DFT results

Formula & Symmetry & Theory & Highest polar longitudinal optical phonon frequency [cm^-1] \\
\hline
Sr2CaS3 & Immm & r2SCAN and r2SCAN+rVV10 & 317 \\
EuBi2O4I & P4/mmm & r2SCAN and HSE06 & 507 \\
MnGa$_2$TeSe$_3$ & P1 & r2SCAN+rVV10 and PBEsol+U & 264 \\
CaZrTeO$_6$ & P$\bar{3}$1c & r2SCAN & 731 \\
La$_2$O$_3$ & R$\bar{3}$c & r2SCAN & 546 \\
Sr$_2$Sb$_2$O$_2$Te$_3$ & C2/m & r2SCAN and r2SCAN+rVV10 & 592 \\
La2MgSnO6 & P21/c & r2SCAN & 652 \\
NaNd(SO$_4$)$_2$ & P$\bar{1}$ & r2SCAN & 1248 \\
BiInTe & Pnma & r2SCAN and r2SCAN+rVV10 & 177 \\
RbBe2(BO3)F2 & R-3c & r2SCAN & 1398 \\
HfTe$_5$ & Cm & r2SCAN and r2SCAN+rVV10 & 187 \\
Ag$_2$In$_2$SiS$_6$ & Cc & r2SCAN & 562 \\